AlCrF6 (space group Imma) was studied in DFT-r2SCAN, where its mean atomic volume equals 15 Å³/atom.
Within DFT-r2SCAN, GaMoO3 (space group P-1) is found to have a mean atomic volume of 10 Å³/atom.
Within DFT-r2SCAN, V4InGeC2 (space group P-6m2) is found to have a mean atomic volume of 12 Å³/atom.
Within DFT-r2SCAN, Cd2(CN2)F2 (space group P2/m) is found to have a mean atomic volume of 14 Å³/atom.
SrYMnH6 (space group P4/nmm) was studied in DFT-PBE, where its mean atomic volume equals 10 Å³/atom.
Rb6(As2O7)(ClO4)2 (space group R-3m) was studied in r²SCAN+rVV10, where its mean atomic volume equals 19 Å³/atom.
MnOF (space group Cmmm) was studied in r²SCAN+rVV10, where its mean atomic volume equals 11 Å³/atom.
Dion–Jacobson RbNdTa2O7 (space group P4/mmm) was studied in DFT-r2SCAN, where its mean atomic volume equals 15 Å³/atom.
AuVO4 (space group C2/c) was studied in DFT-r2SCAN, where its mean atomic volume equals 12 Å³/atom.
GdCo4ZnSi3 (space group P4/mmm) was studied in DFT-r2SCAN, where its mean atomic volume equals 13 Å³/atom.
Within DFT-r2SCAN, TaW2Mo3P2 (space group C2) (treated as non-magnetic) is found to have a mean atomic volume of 15 Å³/atom.
Within r²SCAN+rVV10, RbPd4B2 (space group Cmmm) is found to have a mean atomic volume of 18 Å³/atom.